Zr3Mn3Ir3SiGe2 (Imm2) was studied in GGA-PBEsol, where its harmonic mean of the directional hole effective masses equals 0.282 m0, its VRH shear modulus G equals 80.13 GPa, its polycrystalline Young's modulus (Hill) equals 214.6 GPa, its maximum zone-centre phonon frequency ω_max of the modelled cell equals 304.2 cm^-1, its formation energy referenced to the F4̄3m phases of ZrMnIrGe and ZrMnIrSi equals -1.111 meV per atom and its ν (Hill average) equals 0.339.
Within LAK, magnesium monosulfide (Cmc2₁) is found to have a harmonic mean of the directional hole effective masses of 0.828 m0.
WMo₄S₅Se₅ (Cm) was studied in r²SCAN+D3(BJ), where its harmonic mean of the directional hole effective masses equals 0.805 m0.
Within r²SCAN, YAgSnPbS4 (P2/m) (remark: doubtful) is found to have a harmonic mean of the directional hole effective masses of 0.300 m0.
Within r²SCAN+rVV10, a 2D slab of Hf₂Zr₃S₇Se₃ (Cm) (1 layer) is found to have a harmonic mean of the directional hole effective masses of 0.243 m0.
Li2BaSiSTeSe2 (Cm) was studied in LDA, where its harmonic mean of the directional hole effective masses equals 0.616 m0 and its formation energy referenced to the Cm phases of Li₂BaSiSSe₃ and Li₂BaSiSTe₃ equals 7.040 meV per atom.
Within rev-vdW-DF2, a 2D slab of W₂S₃Se (Cm) (2 layers) is found to have a harmonic mean of the directional hole effective masses of 1.202 m0.
Ir₂IBr₅ (P1) was studied in HSE06, where its harmonic mean of the directional hole effective masses equals 1.709 m0.
Within r²SCAN+D3(BJ), a 2D slab of RhTeBr (C2/m) (3 layers) is found to have a harmonic mean of the directional hole effective masses of 1.747 m0.
P8Se11S (P1) was studied in rev-vdW-DF2 (remark: doubtful: it relaxed to a cell whose proportions differ from the given one's by over 8%), where its harmonic mean of the directional hole effective masses equals 0.849 m0 and its formation energy referenced to the P21/c phases of P₂S₃ and P₂Se₃ equals -2.359 meV per atom.
Mg₂HgZnTe₄ (P3m1) was studied in SG4, where its harmonic mean of the directional hole effective masses equals 0.188 m0.
MgZn₄S₄Te (R3m) was studied in r²SCAN, where its harmonic mean of the directional hole effective masses equals 0.330 m0.